Within r2SCAN, ZrCuAuAl (space group P-6m2) is found to have a calculated band gap of 0.00 eV.

MnNi5 (space group P4/mmm) was studied in r2SCAN, where its calculated band gap equals 0.00 eV.

Within HSE06, RaCeN2 (space group P63/mmc) is found to have a calculated band gap of 1.51 eV.

Within HSE06, Ac3MnRe2N8 (space group P-3m1) is found to have a calculated band gap of 0.00 eV.

LaMg2Al (space group F-43m) was studied in r2SCAN, where its calculated band gap equals 0.00 eV.

Within HSE06, C11H11CuN3O8 (space group P-1) is found to have a calculated band gap of 3.00 eV.

Within r2SCAN+rVV10, C18H34MnN4O14 (space group P-1) is found to have a calculated band gap of 1.76 eV.

Within r2SCAN+rVV10, PdReCl6 (space group C2/m) is found to have a calculated band gap of 0.53 eV.

PtS2O6F2 (space group P-3) was studied in HSE06, where its calculated band gap equals 3.36 eV.

Rb2ZrSe3 (space group Cmcm) was studied in r2SCAN+rVV10, where its calculated band gap equals 1.59 eV.

Within r2SCAN, Rh2NbSn (space group I4/mmm) is found to have a calculated band gap of 0.00 eV.

Li2Ba2TeO6 (space group R-3m) was studied in HSE06, where its calculated band gap equals 4.66 eV.

Within HSE06, Sr3NiFe2O9 (space group P-3m1) is found to have a calculated band gap of 0.00 eV.

Within HSE06, Cs2NiAuBr6 (space group I4/mmm) is found to have a calculated band gap of 1.00 eV.

AgCd2AtO6 (space group R3) was studied in HSE06, where its calculated band gap equals 0.00 eV.

Na2BaFeV2O8 (space group C2/m) was studied in HSE06, where its calculated band gap equals 2.19 eV.

Within HSE06, Tl2NpPu2S6 (space group C2/m) is found to have a calculated band gap of 1.80 eV.

TaV5S2 (space group Immm) was studied in r2SCAN, where its calculated band gap equals 0.00 eV.

potassium Kurrol's salt (KPO3) was studied in HSE06, where its calculated band gap equals 7.01 eV.

Within HSE06, HfV(PO4)3 (space group R3c) is found to have a calculated band gap of 2.63 eV.

Within HSE06, manganese(II) iodate (space group P21) is found to have a calculated band gap of 3.40 eV.

Within r2SCAN, Mg2Au9 (space group C2/m) is found to have a calculated band gap of 0.00 eV.

Sr3Ce2ZrN6 (space group C2/m) was studied in r2SCAN, where its calculated band gap equals 1.29 eV.

Within HSE06, ordered In0.5Al0.5Cl2 (space group Pnma) is found to have a calculated band gap of 4.84 eV.

Ba3Te2F2 (space group C2/m) was studied in HSE06, where its calculated band gap equals 2.61 eV.

Within HSE06, Tb5Dy3N8 (space group R-3m) (remark: 4f levels left out) is found to have a calculated band gap of 0.81 eV.

V4Ni5 (space group I4/mmm) was studied in r2SCAN, where its calculated band gap equals 0.00 eV.

SrFeRuO6 (space group P312) was studied in HSE06, where its calculated band gap equals 1.67 eV.

Within HSE06, Y3GeS6 (space group Cmc21) is found to have a calculated band gap of 0.00 eV.

Li4UPu3Se8 (space group R-3m) was studied in HSE06, where its calculated band gap equals 0.71 eV.

Within r2SCAN, HfNi4 (space group P4/mmm) is found to have a calculated band gap of 0.00 eV.

Within r2SCAN+rVV10, Ba6Bi2NS (space group Fm-3m) is found to have a calculated band gap of 0.00 eV.